[r²SCAN] PuRh3 (space group Pm-3m): permittivity at 633 nm (ε1) = -6.1, permittivity at 633 nm (ε2) = 31
[r²SCAN] tetragonal Ti2Ni9Pd (space group P4/mmm): interband ε2 (3 eV) = 18, interband ε2 (5 eV) = 7.0